We ran ωB97X-D3(BJ) on the gas-phase abstraction Zr(N(CH3)2)4 + H → Zr(CH3NCH2)(N(CH3)2)3 + H2 and found that its Hirshfeld charge of Zr in the first product is 0.63 e, its length of the hydrogen–hydrogen bond formed in the second reaction product is 0.76 Å and its H–H Mayer bond order (newly formed bond, second product) is 1.00.